Computed values

ScCu6O8 (Fm-3m), neutral Cu vacancy, 30-atom cell
functional: LDA
density of states within about 0.4 eV of the Fermi level: 0.413 states/eV per atom

Hf₂Si₄Ta₃ (P2₁/c, #14), V_Si× defect (next to 4 Hf, 1 Si and 4 Ta), 36-atom cell
functional: HSE
density of states within about 0.4 eV of the Fermi level: 0.241 states/eV per atom

2H-NbS₂, C_S defect, 1 in 16
functional: r2SCAN+rVV10
density of states within about 0.4 eV of the Fermi level: 0.485 states/eV per atom

Si₂Y (P6/mmm, #191), substitutional vanadium on the Si site, 1 in 24
functional: GGA-PBEsol
density of states within about 0.4 eV of the Fermi level: 0.513 states/eV per atom
spin polarisation near the Fermi level: 0.10 %
net spin moment of the cell: 1.757 μB
largest spin moment on one atom: 1.306 μB

4H hexagonal Ag
functional: BLYP
density of states within about 0.4 eV of the Fermi level: 0.272 states/eV per atom

AlCoHfRu (F-43m, #216), Zn_Al defect, 1 in 8
functional: HSE
density of states within about 0.4 eV of the Fermi level: 0.223 states/eV per atom

AsCaNNi (P4/nmm, #129)
functional: rev-vdW-DF2
density of states within about 0.4 eV of the Fermi level: 0.380 states/eV per atom

RuYZn₂ (I4/mmm, #139)
functional: r2SCAN+rVV10
density of states within about 0.4 eV of the Fermi level: 0.347 states/eV per atom

Ag₅In₄ (P-1, #2), V_Ag× defect (next to 6 Ag and 6 In), 36-atom cell
functional: GGA-PBEsol
density of states within about 0.4 eV of the Fermi level: 0.337 states/eV per atom

In₃Ti₅ (Cmmm, #65), V_In× defect (next to 4 In and 8 Ti), 32-atom cell
functional: HSE
density of states within about 0.4 eV of the Fermi level: 0.766 states/eV per atom

AlPt₃ (I4/mcm, #140), Sb_Al defect, 1 in 8
functional: r²SCAN
density of states within about 0.4 eV of the Fermi level: 0.463 states/eV per atom

Ba₂Ga₃Pt₄Sb (C222, #21), Sb_Pt× defect (site 1 of 3), 30-atom cell
functional: HISS
density of states within about 0.4 eV of the Fermi level: 0.309 states/eV per atom